crystal	symmetry	case	functional	remark	energy difference ΔE with respect to the Cm arrangement having 75% dissimilar-atom pairs [meV atom⁻¹]
ordered Ge0.5Si0.5O2	Cc	-	DFT-HSE06	doubtful: it includes the strain energy of another functional's geometry	-3.678
Sn5Ge3	Cm	Cm order with 38% unlike pairs	MACE-MPA-0 (machine-learned potential)	-	27.24